Calculated properties

When Zn2TeS (Pna21) is calculated with r2SCAN+rVV10, the mass density is 5.15 g cm⁻³, the formation energy ΔE$_{cp}$ relative to the most competing phases is 36 meV/atom and the energy of cohesion is 2.95 eV/atom. We ran r2SCAN+U on monoclinic Lu2 Mo4 O15 (#14) and found that its mass density is 5.00 g cm⁻³ and its formation energy ΔE$_{cp}$ relative to the most competing phases is -1 meV/atom. When tetragonal Ba2 O1 Te1 (#129) is calculated with r2SCAN+rVV10, the mass density is 5.48 g cm⁻³, the formation energy ΔE$_{cp}$ relative to the most competing phases is -47 meV/atom and the energy of cohesion is 4.97 eV/atom. When NdRh6Sb4 (P-6m2) is calculated with r²SCAN, the mass density is 10.29 g cm⁻³, the formation energy ΔE$_{cp}$ relative to the most competing phases is -8 meV/atom and the N(E$_{F}$) is 0.52 per eV per atom. We ran r²SCAN on La8Ge5S (I-4) and found that its mass density is 6.21 g cm⁻³, its formation energy ΔE$_{cp}$ relative to the most competing phases is 39 meV/atom, its energy of cohesion is 4.97 eV/atom and its N(E$_{F}$) is 0.70 per eV per atom. When monoclinic Ba3 Bi4 Pt4 (#12) is calculated with r²SCAN, the mass density is 10.39 g cm⁻³, the energy of cohesion is 4.23 eV/atom and the N(E$_{F}$) is 0.503 per eV per atom. When orthorhombic Mg5 Si2 Sr1 (#71) is calculated with r2SCAN+rVV10, the mass density is 2.41 g cm⁻³, the formation energy ΔE$_{cp}$ relative to the most competing phases is 38 meV/atom, the energy of cohesion is 2.81 eV/atom and the N(E$_{F}$) is 0.27 per eV per atom. We ran r²SCAN on rhombohedral B6 Hf1 Mg1 O18 Sr6 (#148) and found that its mass density is 4.61 g cm⁻³, its formation energy ΔE$_{cp}$ relative to the most competing phases is 16 meV/atom and its energy of cohesion is 6.45 eV/atom. When orthorhombic Cu1 In4 Sr1 (#63) is calculated with r²SCAN, the mass density is 6.95 g cm⁻³, the formation energy ΔE$_{cp}$ relative to the most competing phases is 7 meV/atom, the energy of cohesion is 2.89 eV/atom and the N(E$_{F}$) is 0.29 per eV per atom. We ran r2SCAN+U+rVV10 on 2H-AgCoO$_{2}$ and found that its mass density is 7.65 g cm⁻³ and its formation energy ΔE$_{cp}$ relative to the most competing phases is -93 meV/atom. When NaZn2GaSe4 (I-42m) is calculated with r2SCAN+rVV10, the mass density is 4.61 g cm⁻³, the formation energy ΔE$_{cp}$ relative to the most competing phases is 54 meV/atom and the energy of cohesion is 3.16 eV/atom. We ran r2SCANh on trigonal Cu18 In1 O36 Sc17 (#164) and found that its mass density is 4.71 g cm⁻³ and its formation energy ΔE$_{cp}$ relative to the most competing phases is 3 meV/atom. We ran r²SCAN on Fe11Si5 (I4/mmm) and found that its mass density is 7.38 g cm⁻³, its formation energy ΔE$_{cp}$ relative to the most competing phases is 62 meV/atom, its energy of cohesion is 4.84 eV/atom and its N(E$_{F}$) is 0.50 per eV per atom. When orthorhombic Ag3 Mg1 Sn1 (#63) is calculated with r2SCAN+rVV10, the mass density is 8.34 g cm⁻³, the formation energy ΔE$_{cp}$ relative to the most competing phases is 30 meV/atom, the energy of cohesion is 3.02 eV/atom and the N(E$_{F}$) is 0.27 per eV per atom. We ran r²SCAN on rhombohedral Ir3 Lu2 Si1 (#166) and found that its mass density is 15.78 g cm⁻³, its formation energy ΔE$_{cp}$ relative to the most competing phases is -16 meV/atom, its energy of cohesion is 6.84 eV/atom and its N(E$_{F}$) is 0.55 per eV per atom. We ran r2SCAN+rVV10 on orthorhombic P1 Sb1 Sn1 Zn1 (#24) and found that its mass density is 5.28 g cm⁻³, its formation energy ΔE$_{cp}$ relative to the most competing phases is 56 meV/atom and its energy of cohesion is 2.99 eV/atom. When tetragonal As32 Be16 Ge7 Sn8 Tc1 (#81) is calculated with r²SCAN, the mass density is 5.06 g cm⁻³, the formation energy ΔE$_{cp}$ relative to the most competing phases is 41 meV/atom and the energy of cohesion is 3.53 eV/atom. We ran PBEsol on orthorhombic Ge1 La1 Rh1 (#62) and found that its mass density is 8.83 g cm⁻³, its formation energy ΔE$_{cp}$ relative to the most competing phases is -6 meV/atom and its N(E$_{F}$) is 0.30 per eV per atom. When InAsTe3 (Cm) is calculated with r²SCAN, the mass density is 5.17 g cm⁻³, the formation energy ΔE$_{cp}$ relative to the most competing phases is 114 meV/atom, the energy of cohesion is 2.53 eV/atom and the N(E$_{F}$) is 0.11 per eV per atom. When MnCo5Ga2 (P4/mmm) is calculated with r²SCAN, the mass density is 8.74 g cm⁻³, the formation energy ΔE$_{cp}$ relative to the most competing phases is 43 meV/atom, the energy of cohesion is 4.22 eV/atom and the N(E$_{F}$) is 0.41 per eV per atom. When trigonal Al35 As36 Cu1 (#164) is calculated with r²SCAN, the mass density is 4.74 g cm⁻³, the formation energy ΔE$_{cp}$ relative to the most competing phases is 320 meV/atom, the energy of cohesion is 3.52 eV/atom and the N(E$_{F}$) is 0.22 per eV per atom. When In (I4/mmm) (no spin) is calculated with r²SCAN, the mass density is 7.25 g cm⁻³, the energy of cohesion is 2.40 eV/atom and the N(E$_{F}$) is 0.409 per eV per atom. In the lab, In (I4/mmm) shows a cohesive energy of 2.6 eV per atom (sublimation energy). In the lab, In (distorted ccp, I4/mmm) shows a density of 7.31 g/cm³. When orthorhombic Ba1 N2 O2 Si2 (#60) is calculated with r²SCAN, the mass density is 4.53 g cm⁻³, the formation energy ΔE$_{cp}$ relative to the most competing phases is -5 meV/atom and the energy of cohesion is 6.09 eV/atom. When monoclinic As16 Ba12 Na15 Pd1 (#8) is calculated with r2SCAN+rVV10, the mass density is 4.55 g cm⁻³, the formation energy ΔE$_{cp}$ relative to the most competing phases is 21 meV/atom, the energy of cohesion is 3.17 eV/atom and the N(E$_{F}$) is 0.21 per eV per atom. We ran r²SCAN on orthorhombic Ga3 La2 Pd4 (#64) and found that its mass density is 8.78 g cm⁻³, its formation energy ΔE$_{cp}$ relative to the most competing phases is 38 meV/atom, its energy of cohesion is 4.49 eV/atom and its N(E$_{F}$) is 0.64 per eV per atom. When tetragonal Cu1 Ga2 In2 P1 Sb2 Te2 (#119) is calculated with r2SCAN+rVV10, the mass density is 5.64 g cm⁻³, the formation energy ΔE$_{cp}$ relative to the most competing phases is 74 meV/atom and the energy of cohesion is 3.21 eV/atom. When tetragonal Nb1 Sb1 Si1 (#129) is calculated with r²SCAN, the mass density is 7.34 g cm⁻³, the formation energy ΔE$_{cp}$ relative to the most competing phases is -26 meV/atom, the energy of cohesion is 4.99 eV/atom and the N(E$_{F}$) is 0.16 per eV per atom. When orthorhombic Mo7 Nb8 O32 Ta1 (#69) is calculated with r2SCAN+U, the mass density is 6.10 g cm⁻³, the formation energy ΔE$_{cp}$ relative to the most competing phases is 16 meV/atom and the N(E$_{F}$) is 0.15 per eV per atom. We ran r²SCAN on W15Rh48Cu (Fmm2) and found that its mass density is 14.38 g cm⁻³, its formation energy ΔE$_{cp}$ relative to the most competing phases is 3 meV/atom, its energy of cohesion is 6.27 eV/atom and its N(E$_{F}$) is 0.77 per eV per atom. When tetragonal Mo8 O32 Sn1 Zr7 (#82) is calculated with r2SCAN+U, the mass density is 6.67 g cm⁻³ and the formation energy ΔE$_{cp}$ relative to the most competing phases is 54 meV/atom. We ran r2SCAN+U on orthorhombic La9 Ni5 O19 (#42) and found that its mass density is 6.51 g cm⁻³ and its formation energy ΔE$_{cp}$ relative to the most competing phases is 66 meV/atom. When tetragonal Ca2 F6 Mn1 (#136) is calculated with r2SCAN+U+rVV10, the mass density is 3.12 g cm⁻³ and the formation energy ΔE$_{cp}$ relative to the most competing phases is 73 meV/atom.